GdSiBO5 (space group P31) was studied in r²SCAN, where its per-atom electron population of the occupied B(2p) states equals 1.0, its B 2p-band center vs. VBM (occupied states) equals -6.03 eV, its per-atom electron population of the occupied O(2p) states equals 5.0 and its O 2p-band center vs. VBM (occupied states) equals -3.04 eV.

monoclinic LaHfNbN<sub>3</sub> (space group P2<sub>1</sub>/m, monoclinic) was studied in r²SCAN, where its B<sub>0</sub> equals 221 GPa.

Within r2SCAN+U, Co-1212 (Sr<sub>2</sub>YCu<sub>2</sub>CoO<sub>7</sub>) is found to have an electron effective mass of 1.10 mₑ.

Within r²SCAN, rhombohedral BaMgZn<sub>4</sub>Al<sub>2</sub> (space group R-3m, rhombohedral) is found to have a per-atom electron population of the occupied Ba(5p) states of 6.0, a DOS-weighted average of E − E<sub>F</sub> over occupied Ba 5p states of -13.79 eV, a per-atom electron population of the occupied Zn(3d) states of 10, a DOS-weighted average of E − E<sub>F</sub> over occupied Zn 3d states of -7.72 eV, a per-atom electron population of the occupied Al(3p) states of 3.5 and a DOS-weighted average of E − E<sub>F</sub> over occupied Al 3p states of -3.07 eV.

Within HSE06, Na2Mg2NiH6 (space group Pnma) is found to have a calculated bandgap energy of 2.60 eV.

monoclinic AgPuF5 (space group #15) was studied in r2SCAN+U, where its magnetic moment equals 0.57 Bohr magnetons per atom.

orthorhombic HfIrCu (space group Cmcm, orthorhombic) was studied in r²SCAN, where its B<sub>0</sub> equals 196 GPa.

Within r²SCAN, 119Sn Mössbauer spectroscopy of orthorhombic Pd<sub>3</sub>Cu<sub>2</sub>Sn (space group Cmmm, orthorhombic) is found to have an isomeric shift of Sn referred to CaSnO<sub>3</sub> or SnO<sub>2</sub> of 1.43 mm/s, an electric quadrupole splitting at the tin nucleus of -0.17 mm/s, an electric field gradient V<sub>zz</sub> at Sn of 1.83 ×10²¹ V/m² and an electric field gradient asymmetry η at the tin nucleus of 0.78.